Al6CaY [P4/mmm, No. 123]; r²SCAN; total magnetic moment per atom 0.0 μB/atom
Fe(IO3)3 [P63]; r2SCAN+U; shear modulus 18 GPa; Young's modulus E 47 GPa
ScGaAlN3 [Cc]; r²SCAN; average volume per atom 12 Å³/atom
GeInTe3 [P-31m, No. 162]; derived from AMSET without the carriers' screening of phonons (r2SCAN's bands fitted to HSE06's, with spin-orbit coupling), and from the phonons' Boltzmann equation (r2SCAN+rVV10); peak p-type ZT at 600 K with the lattice thermal conductivity scaled from 300 K 0.52
AgAl2NaO4 [P21, No. 4]; r2SCAN+rVV10; calculated density 4.17 g/cm^3; ΔE vs. competing phases 54 meV per atom; cohesive energy of the solid 5.38 eV/atom
B2IrO6Y [R-3, No. 148]; HSE06; calculated band gap 3.8 eV
GeHfN2 [R3m, No. 160]; a learned potential, on a structure that the potential relaxed and DFT didn't; MLIP-relaxed volume (no DFT relaxation) 13.78 Å³/atom; MLIP formation energy (MLIP-relaxed structure, no DFT relaxation) -0.649 eV/atom; MLIP energy above competing phases (MLIP-relaxed structure, no DFT relaxation) 444 meV per atom
O8Pb6Ti [P21/c, No. 14]; r²SCAN; total magnetic moment per atom 0.0 μB/atom